Calculated properties

Within r²SCAN+rVV10, BeIn2Se4 (space group #82) is found to have a mean Bader basin volume (Be) of 2.5 Å³, a mean Bader basin volume (In) of 20.5 Å³ and a mean Bader basin volume (Se) of 33.0 Å³.
Mn2OF3 (space group #12) was studied in r²SCAN+U, where its mean Bader basin volume (Mn) equals 9.0 Å³, its mean Bader basin volume (O) equals 14.5 Å³ and its mean Bader basin volume (F) equals 13.3 Å³.
Rh2ZnIn (space group Fm-3m) was studied in r²SCAN, where its mean Bader basin volume (Rh) equals 17.2 Å³, its mean Bader basin volume (Zn) equals 11.3 Å³ and its mean Bader basin volume (In) equals 14.0 Å³.
Within r²SCAN, Ag5Zn5Ga2 (space group #12) is found to have a mean Bader basin volume (Ag) of 17.6 Å³, a mean Bader basin volume (Zn) of 13.8 Å³ and a mean Bader basin volume (Ga) of 15.9 Å³.